1. Y2Pt6P (C2/m), neutral interstitial P, relative to the pure elements, supercell of 36 atoms: r2SCAN defect formation enthalpy ΔHf 1.40 eV
2. NbRhCoGa (I-4m2): PBEsol electronic density of states near the Fermi level (within about 0.4 eV) 0.589 states/eV per atom
3. In4SbTe3 (I4/mmm), (100) face, film 15.3 angstroms in thickness: SOGGA (remark: doubtful: it includes the strain energy of another functional's geometry) specific surface energy 0.35 J/m²
4. Zr3Ta3Al2C4 (P3m1), Al-site Sn (next to 6 Al, 3 Ta and 3 Zr), 1 out of 6: HSE12 electronic density of states near the Fermi level (within about 0.4 eV) 0.241 states/eV per atom
5. ZrCoPt2 (I4/mmm): EAM (force field) lowest zone-center optical phonon frequency (negative if imaginary) 96.33 cm-1
6. VMoSi (P-62m): HSE06 electronic density of states near the Fermi level (within about 0.2 eV) 0.262 states/eV per atom
7. scheelite-type YVO4 (I41/a), H substituting for O, 12.5% H: r2SCAN total spin moment ms of the cell 1 μB, largest atomic spin magnetic moment 0.765 μB
8. LaIr2Zn2B (P4/mmm): r2SCAN unit-cell parameter a 4.146 Å, unit cell dimension c 5.735 Å